Relaxed structures from a DFT study of the reaction O-H* + SiHMe(OEt)2 → O-SiHMe(OEt)* + EtOH (first ligand exchange) on α-cristobalite SiO2(101) with 4.9 single silanols per nm²

They can include metastable forms, forms that only their symmetry keeps from distorting, and reference structures, such as a clean host or a free molecule. Many lattices were held, and may come from another functional. Learned potentials proposed many of the starting structures, and made any amorphous part.

A slab (5 C, 30 H, 66 O and 33 Si atoms), relaxed in r2SCAN+rVV10 with the first 40 atoms held:
134
Lattice="12.8567 0 0 -2.0524 12.6918 0 0 0 27.5" pbc="T T F"
H 7.08 2.814 6
H 3.353 5.987 6
H -0.375 9.16 6
H 8.755 12.333 6
H 1.73 0.184 6.474
H 10.859 3.357 6.474
H 7.132 6.53 6.474
H 3.405 9.703 6.474
O 5.86 1.102 7.332
O 2.133 4.275 7.332
O 11.262 7.448 7.332
O 7.535 10.621 7.332
Si 6.589 2.542 7.355
Si 2.862 5.715 7.355
Si -0.866 8.888 7.355
Si 8.264 12.061 7.355
Si 2.254 0.295 7.843
O 9.267 0.518 7.773
Si 11.383 3.467 7.843
O 5.539 3.691 7.773
Si 7.656 6.64 7.843
O 1.812 6.864 7.773
Si 3.929 9.813 7.843
O 10.941 10.037 7.773
O 0 2.816 7.898
O 9.129 5.989 7.898
O 5.402 9.162 7.898
O 1.675 12.335 7.898
Si 5.232 0.017 8.345
O 2.383 1.84 8.29
Si 1.505 3.19 8.345
O 11.512 5.013 8.29
Si 10.634 6.363 8.345
O 7.785 8.186 8.29
Si 6.907 9.536 8.345
O 4.058 11.358 8.29
O 7.806 2.577 8.414
O 4.078 5.75 8.414
O 0.351 8.923 8.414
O 9.481 12.096 8.414
Si 10.779 11.239 8.849
Si 9.108 1.722 8.851
O 10.409 2.678 8.863
Si 5.376 4.889 8.853
O 6.678 5.848 8.866
Si 1.648 8.068 8.852
O 2.956 9.017 8.867
O -0.772 12.19 8.867
O 5.265 0.656 9.819
O 1.558 3.843 9.818
O 10.672 7.008 9.822
O 6.894 10.126 9.857
O 5.18 4.278 10.336
O 10.56 10.672 10.344
O 8.943 1.154 10.354
O 1.423 7.522 10.356
O 0.149 2.125 11.196
O 9.189 5.351 11.209
Si 4.643 0.396 11.277
Si 0.903 3.557 11.256
Si 10.002 6.75 11.262
Si 6.303 9.929 11.349
O 1.859 11.642 11.287
O 5.471 8.541 11.424
O 3.571 1.563 11.6
O -0.148 4.733 11.6
O 9.003 7.966 11.615
O 5.325 11.161 11.723
Si 9.457 1.39 11.874
Si 5.673 4.475 11.866
Si 1.932 7.667 11.884
Si -1.744 10.858 11.854
O 3.397 7.021 12.043
O -0.27 10.219 11.983
O 10.926 0.762 12.105
O 7.154 3.868 12.081
O 9.583 2.962 12.234
O 5.784 6.04 12.228
Si 12.477 1.109 12.349
Si 8.683 4.3 12.341
O -1.605 12.418 12.262
O 5.831 0.506 12.36
O 2.055 3.576 12.392
O 11.164 6.723 12.389
Si 4.925 7.391 12.431
O 2.06 9.209 12.373
O 7.507 9.938 12.434
Si 1.248 10.614 12.384
Si 3.365 2.689 12.747
Si -0.376 5.857 12.742
O 4.642 3.679 12.83
O 0.894 6.857 12.832
Si 8.837 9.078 12.786
O 10.099 10.087 12.848
Si 5.085 12.349 12.803
O 8.421 0.642 12.854
O -0.152 1.824 13.802
O 8.841 4.998 13.808
O 1.351 11.356 13.823
O 5.127 7.77 13.983
H 0.756 1.782 14.139
H 3.327 1.031 14.241
O 3.024 1.947 14.161
H -0.429 4.206 14.247
H 9.743 5.04 14.155
O -0.689 5.134 14.171
H 8.406 7.45 14.236
O 8.709 8.367 14.238
O 4.739 11.813 14.279
H 4.815 8.563 14.446
H 1.657 10.828 14.591
H -0.088 9.012 14.681
H 5.091 11.008 14.686
H 2.175 7.951 14.887
H 7.304 10.638 15.232
H -0.199 7.459 15.516
C 0.198 8.474 15.589
C 1.696 8.419 15.752
O 4.88 9.668 15.926
O 2.222 9.764 15.892
H 6.508 8.434 16.074
C 7.146 10.481 16.302
H 3.455 12.489 16.303
H -0.267 8.969 16.445
C 6.163 9.361 16.538
H 1.97 7.842 16.644
H 8.114 10.218 16.735
H 6.802 11.418 16.747
Si 3.539 10.102 16.814
C 3.5 11.895 17.219
H 6.01 9.177 17.607
H 2.632 12.13 17.84
H 4.398 12.196 17.767
H 3.535 9.23 18.016

A slab (5 C, 30 H, 66 O and 33 Si atoms), relaxed in r2SCAN+rVV10 with the first 40 atoms held:
134
Lattice="12.8567 0 0 -2.0524 12.6918 0 0 0 27.5" pbc="T T F"
H 7.08 2.814 6
H 3.353 5.987 6
H -0.375 9.16 6
H 8.755 12.333 6
H 1.73 0.184 6.474
H 10.859 3.357 6.474
H 7.132 6.53 6.474
H 3.405 9.703 6.474
O 5.86 1.102 7.332
O 2.133 4.275 7.332
O 11.262 7.448 7.332
O 7.535 10.621 7.332
Si 6.589 2.542 7.355
Si 2.862 5.715 7.355
Si -0.866 8.888 7.355
Si 8.264 12.061 7.355
Si 2.254 0.295 7.843
O 9.267 0.518 7.773
Si 11.383 3.467 7.843
O 5.539 3.691 7.773
Si 7.656 6.64 7.843
O 1.812 6.864 7.773
Si 3.929 9.813 7.843
O 10.941 10.037 7.773
O 0 2.816 7.898
O 9.129 5.989 7.898
O 5.402 9.162 7.898
O 1.675 12.335 7.898
Si 5.232 0.017 8.345
O 2.383 1.84 8.29
Si 1.505 3.19 8.345
O 11.512 5.013 8.29
Si 10.634 6.363 8.345
O 7.785 8.186 8.29
Si 6.907 9.536 8.345
O 4.058 11.358 8.29
O 7.806 2.577 8.414
O 4.078 5.75 8.414
O 0.351 8.923 8.414
O 9.481 12.096 8.414
Si 9.109 1.722 8.85
O 10.409 2.679 8.864
Si 5.377 4.891 8.854
O 6.68 5.848 8.866
Si 1.65 8.066 8.856
O 2.955 9.018 8.866
Si 10.778 11.239 8.852
O -0.773 12.191 8.867
O 5.257 0.644 9.828
O 1.53 3.833 9.823
O 10.666 7.01 9.82
O 6.91 10.153 9.837
O 5.186 4.3 10.347
O 10.55 10.677 10.35
O 8.944 1.157 10.355
O 1.443 7.511 10.36
O 0.071 2.159 11.223
O 9.148 5.374 11.204
Si 9.966 6.772 11.246
Si 4.583 0.402 11.269
Si 0.853 3.58 11.259
O 5.443 8.551 11.329
Si 6.245 9.958 11.294
O 1.738 11.682 11.262
O 3.558 1.617 11.571
O -0.174 4.782 11.588
O 8.964 7.997 11.563
O 5.264 11.202 11.599
Si 9.403 1.405 11.888
Si 5.642 4.523 11.887
Si 1.903 7.708 11.903
Si 11.049 10.871 11.878
O 3.368 7.079 12.139
O -0.341 10.242 12.067
O 10.863 0.781 12.191
O 9.523 2.976 12.241
O 7.119 3.926 12.151
O 5.749 6.093 12.236
O 2.018 9.264 12.322
O -1.684 12.434 12.278
O 5.74 0.451 12.397
Si 12.423 1.139 12.386
O 2.006 3.592 12.396
Si 8.661 4.336 12.359
O 11.111 6.76 12.39
Si 4.909 7.463 12.413
O 7.424 9.978 12.41
Si 1.19 10.651 12.397
Si 3.33 2.72 12.736
Si -0.418 5.901 12.737
Si 8.736 9.089 12.739
O 8.341 0.643 12.832
O 4.591 3.731 12.833
O 0.842 6.908 12.834
O 10.001 10.097 12.845
Si 5.033 12.316 12.757
O -0.169 1.847 13.832
O 8.901 5.048 13.81
O 1.334 11.379 13.836
O 5.061 8.042 13.92
H 0.748 1.809 14.147
O 2.994 1.955 14.137
H 9.811 5.002 14.142
O 8.427 8.327 14.144
H 3.282 1.033 14.206
O -0.762 5.164 14.151
H 8.671 7.394 14.205
H 5.952 8.239 14.238
O 4.842 11.597 14.162
H -0.421 4.268 14.271
H 1.963 11 14.502
H 7.812 11.952 14.457
H 2.605 7.863 15.033
H 10.254 11.74 14.992
H 1.068 8.73 15.233
O 7.533 11.969 15.381
O 3.088 10.437 15.63
Si 4.624 11.08 15.679
C 1.934 8.322 15.761
H 8.505 10.207 15.921
H 5.537 9.97 16.026
C 9.894 11.86 16.018
C 8.505 11.277 16.169
H 11.95 0.233 16.261
H 1.578 7.545 16.444
C 2.658 9.401 16.529
H 5.993 0.543 16.624
H 10.599 11.343 16.677
H 7.728 0.252 16.862
C 4.688 12.477 16.881
H 3.533 8.982 17.042
H 8.154 11.377 17.201
H 2.009 9.855 17.287
H 4.481 12.135 17.899

A slab (5 C, 30 H, 66 O and 33 Si atoms), relaxed in r2SCAN+rVV10 with the first 40 atoms held:
134
Lattice="12.8567 0 0 -2.0524 12.6918 0 0 0 27.5" pbc="T T F"
H 7.08 2.814 6
H 3.353 5.987 6
H -0.375 9.16 6
H 8.755 12.333 6
H 1.73 0.184 6.474
H 10.859 3.357 6.474
H 7.132 6.53 6.474
H 3.405 9.703 6.474
O 5.86 1.102 7.332
O 2.133 4.275 7.332
O 11.262 7.448 7.332
O 7.535 10.621 7.332
Si 6.589 2.542 7.355
Si 2.862 5.715 7.355
Si -0.866 8.888 7.355
Si 8.264 12.061 7.355
Si 2.254 0.295 7.843
O 9.267 0.518 7.773
Si 11.383 3.467 7.843
O 5.539 3.691 7.773
Si 7.656 6.64 7.843
O 1.812 6.864 7.773
Si 3.929 9.813 7.843
O 10.941 10.037 7.773
O 0 2.816 7.898
O 9.129 5.989 7.898
O 5.402 9.162 7.898
O 1.675 12.335 7.898
Si 5.232 0.017 8.345
O 2.383 1.84 8.29
Si 1.505 3.19 8.345
O 11.512 5.013 8.29
Si 10.634 6.363 8.345
O 7.785 8.186 8.29
Si 6.907 9.536 8.345
O 4.058 11.358 8.29
O 7.806 2.577 8.414
O 4.078 5.75 8.414
O 0.351 8.923 8.414
O 9.481 12.096 8.414
Si 9.11 1.721 8.85
Si 5.38 4.893 8.849
Si 10.774 11.237 8.848
O 10.408 2.68 8.864
O 6.68 5.85 8.864
Si 1.65 8.065 8.852
O 2.954 9.019 8.867
O -0.773 12.186 8.868
O 5.244 0.629 9.846
O 1.542 3.83 9.824
O 10.678 7.014 9.818
O 6.919 10.162 9.833
O 8.949 1.149 10.35
O 5.203 4.303 10.342
O 1.448 7.476 10.345
O 10.503 10.662 10.331
O 0.138 2.11 11.225
O 9.213 5.337 11.199
Si 4.607 0.38 11.313
Si 0.889 3.546 11.266
Si 10.005 6.749 11.252
O 5.467 8.54 11.303
Si 6.28 9.942 11.297
O 1.76 11.66 11.28
O -0.157 4.731 11.609
O 8.983 7.944 11.599
O 5.301 11.172 11.647
O 3.608 1.599 11.681
Si 11.058 10.819 11.842
Si 9.447 1.375 11.875
Si 5.693 4.534 11.868
Si 1.936 7.658 11.877
O -0.333 10.155 11.916
O 10.911 0.749 12.134
O 7.164 3.914 12.123
O 3.408 7.039 12.097
O 9.572 2.945 12.241
O 5.816 6.102 12.224
Si 8.711 4.304 12.347
O 2.048 9.219 12.285
Si 1.166 10.577 12.334
O -1.637 12.374 12.258
O 5.769 0.38 12.442
Si 12.47 1.079 12.369
O 2.041 3.578 12.396
O 11.161 6.74 12.385
Si 4.941 7.452 12.386
O 7.46 9.934 12.404
Si -0.381 5.868 12.741
O 8.383 0.639 12.832
Si 3.38 2.758 12.796
O 4.645 3.769 12.83
O 0.896 6.858 12.831
Si 8.769 9.056 12.76
O 10.05 10.043 12.843
Si 5.092 12.29 12.807
O -0.139 1.764 13.831
O 8.935 5.004 13.809
O 1.163 11.217 13.816
O 5.067 8.043 13.895
H 9.852 4.989 14.127
H 0.776 1.743 14.151
O -0.737 5.155 14.166
H 8.685 7.384 14.239
H 5.947 8.322 14.175
O 8.458 8.32 14.177
O 3.045 2.159 14.261
H 6.399 2.224 14.262
H -0.382 4.268 14.305
O 5.029 11.64 14.28
H 1.833 10.961 14.473
H 4.183 11.452 14.721
H 3.738 1.759 14.822
H 2.466 8.619 14.824
C 6.467 2.587 15.289
H 7.478 2.971 15.444
H 5.764 3.415 15.409
H 0.06 12.388 15.732
C 2.361 8.671 15.909
O 2.899 11.041 15.912
H 6.884 0.654 16.133
O 4.827 0.992 16.064
H 1.312 8.852 16.156
H 4.299 9.568 16.195
C 6.181 1.483 16.27
H 2.65 7.698 16.313
C 3.256 9.746 16.47
C 0.42 12.3 16.759
Si 2.258 12.306 16.792
H 0.025 11.368 17.173
H 2.072 0.438 17.348
H 6.253 1.84 17.303
H 3.189 9.803 17.563
H 2.837 12.196 18.155

A slab (5 C, 30 H, 66 O and 33 Si atoms), relaxed in r2SCAN+rVV10 with the first 40 atoms held:
134
Lattice="12.8567 0 0 -2.0524 12.6918 0 0 0 27.5" pbc="T T F"
H 7.08 2.814 6
H 3.353 5.987 6
H -0.375 9.16 6
H 8.755 12.333 6
H 1.73 0.184 6.474
H 10.859 3.357 6.474
H 7.132 6.53 6.474
H 3.405 9.703 6.474
O 5.86 1.102 7.332
O 2.133 4.275 7.332
O 11.262 7.448 7.332
O 7.535 10.621 7.332
Si 6.589 2.542 7.355
Si 2.862 5.715 7.355
Si -0.866 8.888 7.355
Si 8.264 12.061 7.355
Si 2.254 0.295 7.843
O 9.267 0.518 7.773
Si 11.383 3.467 7.843
O 5.539 3.691 7.773
Si 7.656 6.64 7.843
O 1.812 6.864 7.773
Si 3.929 9.813 7.843
O 10.941 10.037 7.773
O 0 2.816 7.898
O 9.129 5.989 7.898
O 5.402 9.162 7.898
O 1.675 12.335 7.898
Si 5.232 0.017 8.345
O 2.383 1.84 8.29
Si 1.505 3.19 8.345
O 11.512 5.013 8.29
Si 10.634 6.363 8.345
O 7.785 8.186 8.29
Si 6.907 9.536 8.345
O 4.058 11.358 8.29
O 7.806 2.577 8.414
O 4.078 5.75 8.414
O 0.351 8.923 8.414
O 9.481 12.096 8.414
Si 10.774 11.237 8.849
Si 9.108 1.719 8.854
O 10.408 2.678 8.865
Si 5.379 4.893 8.853
O 6.682 5.848 8.866
Si 1.651 8.067 8.855
O 2.956 9.02 8.866
O -0.774 12.186 8.868
O 5.232 0.636 9.842
O 1.527 3.833 9.821
O 10.668 7.001 9.825
O 6.952 10.179 9.819
O 10.505 10.659 10.332
O 8.939 1.149 10.358
O 5.193 4.329 10.358
O 1.465 7.505 10.362
O 0.115 2.121 11.233
O 9.216 5.316 11.223
O 5.479 8.504 11.205
Si 6.271 9.919 11.249
Si 4.592 0.386 11.309
Si 0.869 3.556 11.261
Si 9.995 6.736 11.26
O 1.729 11.675 11.263
O -0.174 4.747 11.599
O 8.962 7.93 11.597
O 5.252 11.124 11.572
O 3.606 1.61 11.687
Si 11.041 10.821 11.849
Si 9.414 1.351 11.896
Si 5.668 4.542 11.892
Si 1.924 7.7 11.904
O -0.351 10.162 11.951
O 7.139 3.928 12.146
O 10.889 0.752 12.157
O 3.408 7.112 12.153
O 9.515 2.916 12.289
O 5.788 6.109 12.274
O 2.015 9.255 12.337
O -1.667 12.377 12.261
O 5.776 0.374 12.416
Si 12.45 1.087 12.379
O 2.029 3.602 12.379
Si 8.689 4.297 12.376
O 11.15 6.749 12.394
Si 4.957 7.489 12.362
O 7.424 9.926 12.384
Si 1.146 10.625 12.359
Si -0.388 5.876 12.742
Si 8.737 9.053 12.743
O 8.356 0.564 12.831
Si 3.352 2.764 12.801
O 0.886 6.869 12.833
O 10.016 10.038 12.835
Si 5.061 12.221 12.752
O 4.623 3.771 12.851
O -0.143 1.772 13.837
O 8.917 5.005 13.832
O 5.196 8.216 13.81
O 1.201 11.377 13.775
H 0.78 1.771 14.138
H 6.117 8.216 14.117
H 4.904 10.49 14.134
H 9.831 4.976 14.155
O -0.736 5.156 14.164
O 8.375 8.32 14.156
O 4.914 11.456 14.179
O 2.962 2.173 14.251
H -0.37 4.273 14.305
H 8.688 7.413 14.266
H 6.17 2.033 14.404
H 1.454 10.975 14.631
H 3.595 1.692 14.826
H 2.663 8.77 14.936
C 6.316 2.261 15.463
H 7.38 2.454 15.619
H -0.469 12.591 15.596
H 5.761 3.172 15.698
C 2.668 8.67 16.025
H 6.414 0.199 16.068
O 4.454 0.884 16.128
C 5.868 1.11 16.33
H 3.461 7.966 16.286
H 1.708 8.255 16.342
O 1.843 10.897 16.313
H 3.866 10.437 16.355
C 1.826 0.061 16.651
C 2.913 10.007 16.681
H 1.574 1.093 16.908
Si 1.558 12.404 16.924
H -0.852 12.083 17.245
H 6.033 1.331 17.392
H 2.932 9.915 17.774
H 2.012 12.394 18.339

A slab (5 C, 30 H, 66 O and 33 Si atoms), relaxed in r2SCAN+rVV10 with the first 40 atoms held:
134
Lattice="12.8567 0 0 -2.0524 12.6918 0 0 0 27.5" pbc="T T F"
H 7.08 2.814 6
H 3.353 5.987 6
H -0.375 9.16 6
H 8.755 12.333 6
H 1.73 0.184 6.474
H 10.859 3.357 6.474
H 7.132 6.53 6.474
H 3.405 9.703 6.474
O 5.86 1.102 7.332
O 2.133 4.275 7.332
O 11.262 7.448 7.332
O 7.535 10.621 7.332
Si 6.589 2.542 7.355
Si 2.862 5.715 7.355
Si -0.866 8.888 7.355
Si 8.264 12.061 7.355
Si 2.254 0.295 7.843
O 9.267 0.518 7.773
Si 11.383 3.467 7.843
O 5.539 3.691 7.773
Si 7.656 6.64 7.843
O 1.812 6.864 7.773
Si 3.929 9.813 7.843
O 10.941 10.037 7.773
O 0 2.816 7.898
O 9.129 5.989 7.898
O 5.402 9.162 7.898
O 1.675 12.335 7.898
Si 5.232 0.017 8.345
O 2.383 1.84 8.29
Si 1.505 3.19 8.345
O 11.512 5.013 8.29
Si 10.634 6.363 8.345
O 7.785 8.186 8.29
Si 6.907 9.536 8.345
O 4.058 11.358 8.29
O 7.806 2.577 8.414
O 4.078 5.75 8.414
O 0.351 8.923 8.414
O 9.481 12.096 8.414
Si 9.108 1.72 8.849
Si 10.773 11.238 8.848
O 10.409 2.678 8.864
Si 5.379 4.892 8.851
O 6.681 5.848 8.866
Si 1.65 8.066 8.857
O 2.955 9.018 8.867
O -0.773 12.185 8.869
O 5.285 0.637 9.836
O 1.544 3.806 9.838
O 10.671 7.008 9.821
O 6.908 10.159 9.834
O 8.931 1.144 10.345
O 5.192 4.302 10.343
O 10.496 10.673 10.334
O 1.446 7.511 10.363
O 0.105 2.095 11.224
O 9.207 5.32 11.198
O 1.77 11.642 11.212
Si 4.624 0.36 11.277
Si 0.885 3.515 11.277
Si 9.996 6.734 11.254
O 5.482 8.518 11.311
Si 6.273 9.933 11.3
O 3.596 1.565 11.612
O -0.136 4.717 11.627
O 8.975 7.929 11.607
O 5.279 11.15 11.654
Si 11.046 10.817 11.846
Si 9.414 1.358 11.875
Si 5.672 4.516 11.875
Si 1.917 7.687 11.906
O -0.339 10.166 11.912
O 10.878 0.72 12.122
O 7.149 3.908 12.122
O 3.391 7.072 12.119
O 9.551 2.927 12.248
Si 8.697 4.292 12.348
O 5.77 6.077 12.255
O 2.008 9.242 12.349
Si 1.16 10.614 12.313
O -1.653 12.371 12.285
O 5.742 0.355 12.446
Si 12.429 1.067 12.368
O 2.026 3.49 12.426
O 11.155 6.719 12.383
Si 4.932 7.452 12.408
O 7.463 9.937 12.397
O 8.347 0.623 12.825
Si 3.388 2.681 12.771
O 4.63 3.714 12.822
Si -0.383 5.858 12.751
O 0.881 6.863 12.842
Si 8.76 9.048 12.762
O 10.048 10.028 12.842
Si 5.065 12.259 12.825
O -0.208 1.764 13.831
O 8.92 4.997 13.808
O 1.225 11.316 13.778
H 1.078 12.271 13.813
O 5.067 8.049 13.909
H 9.835 4.984 14.129
H 0.69 1.715 14.186
O 3.117 1.937 14.19
O -0.741 5.145 14.175
H 5.94 8.349 14.192
O 8.439 8.322 14.181
H 6.426 2.252 14.254
H -0.411 4.247 14.301
H 8.662 7.386 14.253
O 5.024 11.616 14.289
H 3.834 1.717 14.826
H 4.222 11.388 14.8
H 2.562 8.833 14.876
C 6.489 2.617 15.281
H 7.495 3.017 15.432
H 5.776 3.437 15.404
C 2.258 8.855 15.923
H 0.141 12.027 15.878
H 1.227 9.213 15.977
H 6.938 0.691 16.122
O 4.878 0.993 16.067
O 3.179 11.088 16.191
C 6.225 1.509 16.264
H 2.296 7.833 16.312
H 4.223 9.388 16.632
C 3.191 9.743 16.71
C 0.541 12.188 16.881
Si 2.379 12.335 16.906
H 2.138 0.395 17.307
H 6.299 1.868 17.297
H 0.228 11.339 17.497
H 2.924 9.762 17.776
H 2.876 12.452 18.302

A slab (5 C, 30 H, 66 O and 33 Si atoms), relaxed in r2SCAN+rVV10 with the first 40 atoms held:
134
Lattice="12.8567 0 0 -2.0524 12.6918 0 0 0 27.5" pbc="T T F"
H 7.08 2.814 6
H 3.353 5.987 6
H -0.375 9.16 6
H 8.755 12.333 6
H 1.73 0.184 6.474
H 10.859 3.357 6.474
H 7.132 6.53 6.474
H 3.405 9.703 6.474
O 5.86 1.102 7.332
O 2.133 4.275 7.332
O 11.262 7.448 7.332
O 7.535 10.621 7.332
Si 6.589 2.542 7.355
Si 2.862 5.715 7.355
Si -0.866 8.888 7.355
Si 8.264 12.061 7.355
Si 2.254 0.294 7.843
O 9.266 0.518 7.774
Si 11.383 3.467 7.843
O 5.539 3.691 7.774
Si 7.656 6.64 7.843
O 1.812 6.864 7.774
Si 3.929 9.813 7.843
O 10.942 10.037 7.774
O 0 2.816 7.898
O 9.129 5.989 7.898
O 5.402 9.162 7.898
O 1.675 12.335 7.898
Si 5.232 0.017 8.345
O 2.383 1.84 8.29
Si 1.505 3.19 8.345
O 11.512 5.013 8.29
Si 10.634 6.363 8.345
O 7.785 8.186 8.29
Si 6.907 9.536 8.345
O 4.058 11.358 8.29
O 7.806 2.577 8.414
O 4.078 5.75 8.414
O 0.351 8.923 8.414
O 9.48 12.096 8.414
Si 9.11 1.721 8.848
Si 5.38 4.891 8.85
Si 10.773 11.237 8.848
O 10.408 2.681 8.865
O 6.679 5.85 8.866
Si 1.652 8.066 8.856
O 2.954 9.022 8.867
O -0.773 12.186 8.869
O 1.533 3.849 9.813
O 10.672 7.013 9.82
O 6.915 10.179 9.826
O 5.236 0.618 9.852
O 8.953 1.139 10.344
O 5.212 4.279 10.336
O 10.504 10.658 10.33
O 1.471 7.497 10.36
O 0.134 2.141 11.228
O 9.194 5.367 11.223
Si 4.606 0.401 11.326
Si 0.876 3.58 11.254
Si 9.998 6.772 11.259
O 5.463 8.563 11.289
Si 6.27 9.967 11.288
O 1.76 11.684 11.352
O -0.17 4.765 11.595
O 8.987 7.979 11.601
O 5.289 11.196 11.642
O 3.613 1.633 11.669
Si 11.059 10.833 11.839
Si 9.456 1.381 11.864
Si 5.702 4.53 11.859
Si 1.948 7.688 11.898
O -0.339 10.157 11.926
O 10.919 0.756 12.132
O 7.168 3.908 12.146
O 3.423 7.078 12.14
O 9.585 2.956 12.205
O 5.826 6.106 12.162
O -1.626 12.392 12.226
O 2.043 9.247 12.319
Si 12.478 1.092 12.363
O 2.043 3.633 12.366
Si 8.717 4.305 12.354
O 11.155 6.766 12.392
Si 4.972 7.462 12.377
O 7.454 9.972 12.39
Si 1.144 10.595 12.387
O 5.774 0.409 12.453
Si -0.382 5.895 12.737
O 8.389 0.659 12.827
Si 3.366 2.796 12.776
O 4.653 3.783 12.839
O 0.899 6.877 12.834
Si 8.759 9.097 12.753
O 10.043 10.076 12.848
Si 5.098 12.31 12.808
O -0.121 1.759 13.83
O 8.956 4.962 13.832
O 5.19 8.017 13.884
O 1.037 11.187 13.884
H 0.796 1.729 14.144
H 9.878 4.953 14.131
H 6.098 8.23 14.143
O 3.007 2.201 14.235
O -0.74 5.175 14.159
O 8.408 8.369 14.169
H 6.405 2.061 14.277
H -0.337 4.313 14.323
H 8.757 7.481 14.305
O 5.059 11.673 14.286
H 1.798 11.326 14.471
H 4.237 11.422 14.733
H 3.754 1.871 14.784
H 2.618 8.968 14.936
C 6.336 2.042 15.366
H 5.471 4.001 15.544
H 7.238 3.963 15.617
O 5.092 1.367 15.687
H 7.171 1.446 15.748
C 6.328 3.441 15.927
H 4.089 9.061 15.909
C 3 9.026 15.957
O 2.834 11.433 15.958
H 2.705 8.112 16.48
H 2.402 0.411 16.719
H 1.349 10.2 16.711
C 2.443 10.226 16.672
Si 4.837 0.187 16.786
H 6.284 3.431 17.02
C 3.158 0.426 17.511
H 2.828 10.286 17.699
H 5.931 0.177 17.787
H 3.093 1.39 18.022
H 0.854 12.335 18.232

A slab (3 C, 24 H, 65 O and 33 Si atoms), relaxed in r2SCAN+rVV10 with the first 40 atoms held:
125
Lattice="12.8567 0 0 -2.0524 12.6918 0 0 0 27.5" pbc="T T F"
H 7.08 2.814 6
H 3.353 5.987 6
H -0.375 9.16 6
H 8.755 12.333 6
H 1.73 0.184 6.474
H 10.859 3.357 6.474
H 7.132 6.53 6.474
H 3.405 9.703 6.474
O 5.86 1.102 7.332
O 2.133 4.275 7.332
O 11.262 7.448 7.332
O 7.535 10.621 7.332
Si 6.589 2.542 7.355
Si 2.862 5.715 7.355
Si -0.866 8.888 7.355
Si 8.264 12.061 7.355
Si 2.254 0.295 7.843
O 9.267 0.518 7.773
Si 11.383 3.467 7.843
O 5.539 3.691 7.773
Si 7.656 6.64 7.843
O 1.812 6.864 7.773
Si 3.929 9.813 7.843
O 10.941 10.037 7.773
O 0 2.816 7.898
O 9.129 5.989 7.898
O 5.402 9.162 7.898
O 1.675 12.335 7.898
Si 5.232 0.017 8.345
O 2.383 1.84 8.29
Si 1.505 3.19 8.345
O 11.512 5.013 8.29
Si 10.634 6.363 8.345
O 7.785 8.186 8.29
Si 6.907 9.536 8.345
O 4.058 11.358 8.29
O 7.806 2.577 8.414
O 4.078 5.75 8.414
O 0.351 8.923 8.414
O 9.481 12.096 8.414
Si 9.109 1.72 8.854
O 10.409 2.678 8.864
Si 5.379 4.893 8.856
O 6.681 5.848 8.865
Si 1.651 8.066 8.855
O 2.954 9.021 8.867
Si 10.775 11.238 8.85
O -0.772 12.186 8.868
O 5.223 0.622 9.847
O 1.528 3.846 9.813
O 10.667 7.008 9.822
O 6.951 10.176 9.82
O 10.521 10.666 10.338
O 8.94 1.152 10.357
O 5.195 4.333 10.362
O 1.459 7.497 10.357
O 0.131 2.132 11.227
O 9.198 5.339 11.218
O 5.453 8.528 11.212
Si 6.262 9.934 11.249
Si 4.599 0.41 11.324
Si 0.867 3.577 11.253
Si 9.987 6.754 11.255
O 1.734 11.699 11.353
O -0.187 4.758 11.584
O 8.963 7.956 11.586
O 5.26 11.158 11.559
O 3.613 1.64 11.676
Si 9.421 1.371 11.891
Si 5.666 4.556 11.899
Si 1.919 7.691 11.899
Si 11.034 10.839 11.862
O -0.359 10.178 11.999
O 10.898 0.774 12.148
O 3.401 7.101 12.142
O 7.137 3.942 12.156
O 9.52 2.938 12.271
O 5.789 6.127 12.268
O 2.015 9.249 12.317
O -1.665 12.395 12.269
O 5.791 0.412 12.421
Si 12.456 1.11 12.378
O 2.034 3.646 12.364
Si 8.687 4.315 12.374
O 11.141 6.762 12.39
Si 4.945 7.498 12.364
O 7.408 9.934 12.39
Si 1.146 10.608 12.396
Si -0.401 5.88 12.735
Si 8.727 9.066 12.744
Si 5.073 12.247 12.747
O 8.371 0.586 12.833
Si 3.342 2.791 12.792
O 0.876 6.87 12.829
O 9.998 10.063 12.838
O 4.618 3.789 12.861
O -0.141 1.808 13.829
O 8.927 5.023 13.828
O 5.171 8.222 13.815
O 1.199 11.22 13.877
H 0.781 1.808 14.136
O -0.756 5.151 14.15
H 5.003 10.512 14.132
O 2.927 2.172 14.224
H 9.839 4.983 14.154
H 6.081 8.185 14.15
O 8.374 8.321 14.151
O 4.907 11.473 14.164
H -0.399 4.264 14.287
H 8.697 7.418 14.261
H 3.51 1.522 14.685
H 6.381 1.819 14.714
Si 1.505 11.524 15.443
O 4.33 0.292 15.47
C 6.053 1.945 15.748
H 3.388 9.939 15.686
H 5.327 2.762 15.779
H 0.192 11.708 16.1
C 2.478 10.176 16.241
C 5.459 0.666 16.286
H 6.919 2.234 16.349
H 1.868 9.269 16.287
H 4.14 12.548 16.259
H 5.114 0.801 17.319
H 2.758 10.437 17.266
